First-principles data

crystal & symmetry & functional & remark & result \\
\hline
Co & P63/mmc & RPBE on rescaled PBEsol geometries & not checked against measurements & bulk Sharvin conductance per unit area in the [1-210] direction at 300 K 1.07 ×10¹⁵ S/m² \\
Cu & Fm-3m, cubic & DFT-r2SCAN & not checked against measurements & bulk Sharvin conductance per unit area in the [10-1] direction at 300 K 1.17 ×10¹⁵ S/m² \\
TaN & P-6m2, hexagonal & PBEsol on rescaled r2SCAN geometries & not checked against measurements & bulk Sharvin conductance per unit area in the [2-1-10] direction at 300 K 0.0464 ×10¹⁵ S/m² \\
Al$_3$Sc & Pm-3m, cubic & PBEsol on rescaled r2SCAN geometries & not checked against measurements & bulk Sharvin conductance per unit area in the [111] direction at 300 K 0.550 ×10¹⁵ S/m² \\
Ru & P63/mmc & DFT-r2SCAN & not checked against measurements & bulk Sharvin conductance per unit area in the [10-10] direction at 300 K 1.41 ×10¹⁵ S/m² \\
NiSi & Pnma & DFT-r2SCAN & not checked against measurements & bulk Sharvin conductance per unit area in the [100] direction at 300 K 0.647 ×10¹⁵ S/m² \\
CoAl & Pm-3m, cubic & DFT-PBEsol & not checked against measurements & bulk Sharvin conductance per unit area in the [110] direction at 300 K 0.436 ×10¹⁵ S/m² \\
Pt & Fm-3m, cubic & PBEsol + non-self-consistent spin-orbit coupling & not checked against measurements & bulk Sharvin conductance per unit area in the [111] direction at 300 K 1.73 ×10¹⁵ S/m² \\
Ag & Fm-3m & PBEsol on rescaled r2SCAN geometries & not checked against measurements & bulk Sharvin conductance per unit area in the [100] direction at 300 K 0.870 ×10¹⁵ S/m² \\
Rh & Fm-3m & PBEsol on rescaled r2SCAN geometries & not checked against measurements & bulk Sharvin conductance per unit area in the [1-21] direction at 300 K 2.32 ×10¹⁵ S/m² \\
PtAl & P2$_1$3, cubic & PBEsol + non-self-consistent spin-orbit coupling on rescaled r2SCAN geometries & not checked against measurements & bulk Sharvin conductance per unit area in the [10-1] direction at 300 K 0.199 ×10¹⁵ S/m² \\
NbSi2 & P6222 & PBEsol + non-self-consistent spin-orbit coupling on rescaled r2SCAN geometries & not checked against measurements & bulk Sharvin conductance per unit area in the [2-1-10] direction at 300 K 0.360 ×10¹⁵ S/m² \\
RhAl & Pm-3m, cubic & DFT-r2SCAN & not checked against measurements & bulk Sharvin conductance per unit area in the [100] direction at 300 K 0.469 ×10¹⁵ S/m² \\
W & Im-3m, cubic & DFT-r2SCAN & not checked against measurements & bulk Sharvin conductance per unit area in the [1-1-1] direction at 300 K 0.834 ×10¹⁵ S/m² \\
Au & Fm-3m & RPBE on rescaled r2SCAN geometries & not checked against measurements & bulk Sharvin conductance per unit area in the [111] direction at 300 K 0.818 ×10¹⁵ S/m² \\
Nb & Im-3m & RPBE on rescaled r2SCAN geometries & not checked against measurements & bulk Sharvin conductance per unit area in the [011] direction at 300 K 1.83 ×10¹⁵ S/m² \\